Simulation summary

In5P3As2 (R3m); PBEsol+D3(BJ) (remark: doubtful: the gap is so narrow that the bands may be inverted); m_e* 0.03 m_e